| Formula | Space group | System | Method | Remark | Result | expt. |
|---|---|---|---|---|---|---|
| hexagonal Cr1 S1 | #194 | - | r2SCAN | not the ground state | enthalpy of formation -0.85 eV atom⁻¹ | Cr1 S1 (phase not stated): formation enthalpy = -155.7 kJ/mol (298 K) |
| InAlAsSb | Pmmn | - | HSE06 | - | near-Fermi-level density of states (DOS, window half-width ≈ 0.2 eV) 0.303 states/eV per atom | - |
| trigonal As1 C1 Cd2 Cr4 | #164 | - | PBEsol | not the ground state; doubtful | density ρ 8.173 g/cm3; average nearest-neighbour interatomic distance 2.349 angstrom; lattice constant a 2.858 angstrom; c-axis length 14.93 angstrom; average of the 12 shortest interatomic distances from the Cd site 2.854 angstrom | - |
| Zn2LaBiO6 | R-3 | +3.6% shear strain between [11-20] and [1-100] | HSE06 | doubtful | direction-averaged hole mass mh (harmonic mean) 1.517 m₀ | - |